Computed values

When a neutral Cu-site vacancy in Ga7Cu2Y3 in C2/m (36-atom host supercell, chemical potentials taken from the elemental phases) is calculated with GGA-PBEsol (remark: doubtful: it relaxed to a cell whose proportions differ from the given one's by over 8%), the formation enthalpy is 0.55 eV. We ran MS-PBEl on a neutral Fe-on-Co antisite in TiFeCoGa in F-43m (32-atom cell) and found that its near-Fermi-level density of states (DOS, window half-width ≈ 0.4 eV) is 0.339 states/eV per atom. When a neutral In-site vacancy in In2TeS4 in I4/m (cell size N_atoms = 28) is calculated with GGA-PBEsol, the total spin moment m_s of the cell is 2.974 Bohr magnetons and the maximum atom-resolved spin moment is 0.192 Bohr magnetons. We ran r2SCAN meta-GGA on Mo3Ta3C4 in P4mm and found that its ΔE_f is -0.38 eV atom⁻¹. We ran GGA-PBEsol on a (110)-oriented VNb5 surface in C2/m (t_film = 6.1 Å) and found that its near-Fermi-level density of states (DOS, window half-width ≈ 0.2 eV) is 1.358 states/eV per atom. When a neutral Pt antisite on the Al site in AlPtCa in Pbcm (cell size N_atoms = 24) is calculated with HSE06 hybrid DFT, the near-Fermi-level density of states (DOS, window half-width ≈ 0.4 eV) is 0.346 states/eV per atom. When a neutral Hg-site vacancy (site 2 of 3) in Zn3Hg3Se2Te4 in Pmm2 (cell size N_atoms = 24) is calculated with r2SCAN+D3(BJ)-ATM, the calculated largest spacing between adjacent energy levels near the Fermi level is 0.764 eV and the calculated HOMO-LUMO gap is 0.764 eV. When a neutral Te-site vacancy (site 1 of 2) in Ga2SrTe4 in Cccm (cell size N_atoms = 28) is calculated with r2SCAN meta-GGA, the mean outward displacement of first-shell atoms from the defect site is 0.048 Å and the largest atomic shift in the host crystal is 0.859 Å. We ran r2SCAN+SOC on a neutral Zr antisite on the Pd site in Pd2Zr in I4/mmm (Zr-rich limit, 27-atom supercell) (remark: doubtful: it includes the strain energy of another functional's geometry) and found that its formation enthalpy is 0.38 eV. When GaNi3Ca2Si4 in C222 is calculated with GGA-PBEsol (remark: doubtful: it relaxed to a cell whose proportions differ from the given one's by over 8%), the near-Fermi-level density of states (DOS, window half-width ≈ 0.4 eV) is 0.399 states/eV per atom. When a neutral Se antisite on the Te site (site 3 of 3) in Pt4S2Se3Te3 in Pm (cell size N_atoms = 24) is calculated with GGA-PBEsol, the near-Fermi-level density of states (DOS, window half-width ≈ 0.4 eV) is 0.299 states/eV per atom. We ran r2SCAN+SOC on Nb incorporated on the Ta sublattice in MnMoTa2 in P4/mmm (sublattice concentration 1/16) and found that its near-Fermi-level density of states (DOS, window half-width ≈ 0.4 eV) is 0.595 states/eV per atom.